DFT (PBEsol) predicts that K3W4O12 (Im-3m) (-1% uniaxial strain along [001]) has a density of 7.443 g/cm³, a mean distance to the nearest neighbour of 2.060 Å, a shortest distance from O to its first shell of neighbours of 1.924 Å, a longest distance from O to its first shell of neighbours of 1.946 Å and a mean transverse strain of 0.136 %.

r2SCAN+D3(BJ) gives CaPbF4 (P4/nmm) a density of 5.921 g/cm³, a mean distance to the nearest neighbour of 2.277 Å, a lattice constant a of 4.370 Å, a lattice constant c of 9.497 Å and a mean distance from the Ca site to its 4 nearest neighbours of 2.357 Å.

rev-vdW-DF2 predicts that monoclinic CuMgO2 (Cm) has a density of 4.494 g/cm³, a mean distance to the nearest neighbour of 1.965 Å, a lattice constant a of 5.867 Å, a lattice constant b of 3.004 Å, a lattice constant c of 5.034 Å and a β of the conventional cell of 93.35 °.

DFT (PBEsol) predicts that tetragonal Pd2CoFe2 (I4mm) has a density of 10.03 g/cm³, a mean distance to the nearest neighbour of 2.523 Å, a lattice constant a of 2.712 Å, a lattice constant c of 17.27 Å and a mean distance from the Pd site to its 10 nearest neighbours of 2.653 Å.

DFT (PBE) gives Sn3As4 (P63/m) a density of 4.620 g/cm³, a mean distance to the nearest neighbour of 2.677 Å, a lattice constant a of 11.21 Å, a lattice constant c of 4.330 Å and a mean distance from the As site to its 3 nearest neighbours of 2.690 Å.

DFT (PBE) gives monoclinic Zr2N2O (P21/m) (P-1 starting geometry) a density of 5.819 g/cm³, a mean distance to the nearest neighbour of 2.089 Å, a lattice constant a of 4.322 Å, a lattice constant b of 3.477 Å, a lattice constant c of 8.750 Å and a β of the conventional cell of 100.6 °.

DFT (r2SCAN) predicts that SnC (P-6m2) has a density of 7.532 g/cm³, a mean distance to the nearest neighbour of 2.440 Å, a lattice constant a of 3.318 Å, a lattice constant c of 3.023 Å and a shortest distance from Sn to another atom of 2.440 Å.

PBE+D3(BJ) predicts that AgAuCl2 (P3m1) has a density of 6.674 g/cm³, a mean distance to the nearest neighbour of 2.616 Å, a lattice constant a of 4.031 Å, a lattice constant c of 13.29 Å and a mean distance from the Cl site to its 4 nearest neighbours of 2.676 Å.

DFT (PBE) gives rhombohedral bismuth arsenide (R3m) a density of 8.142 g/cm³, a mean distance to the nearest neighbour of 2.849 Å, a lattice constant a of 4.232 Å, a lattice constant c of 11.20 Å and a mean distance from the As site to its 3 nearest neighbours of 2.849 Å.

DFT (PBEsol) predicts that osbornite (titanium(III) nitride) (under uniaxial strain of +1% in the [110] direction) has a density of 5.501 g/cm³, a mean distance to the nearest neighbour of 2.099 Å, a shortest distance from N to its first shell of neighbours of 2.099 Å, a longest distance from N to its first shell of neighbours of 2.109 Å and a mean transverse strain of -0.243 %. In experiments on unstrained TiN (cubic (fcc), Fm-3m), the density is 5.4 g/cm³.

DFT (PBEsol) gives Ti (Fm-3m) a density of 4.749 g/cm³, a mean distance to the nearest neighbour of 2.871 Å, a lattice constant a of 4.061 Å and a mean distance from the Ti site to its 12 nearest neighbours of 2.871 Å. When Ti (fcc, Fm-3m) is measured, a = 4.116 Å (film, nanostructure, nanocrystalline, ECR plasma sputtered on NaCl, X-ray and electron diffraction). When Ti (phase not stated) is measured, the density is 4.51 g/cm³ (one of several solid forms).

PBE+D3(BJ) predicts that orthorhombic copper antimony ditelluride (Pnma) has a density of 6.542 g/cm³, a mean distance to the nearest neighbour of 2.622 Å, a lattice constant a of 6.759 Å, a lattice constant b of 4.261 Å, a lattice constant c of 15.53 Å and a mean distance from the Te site to its first shell of neighbours of 2.612 Å.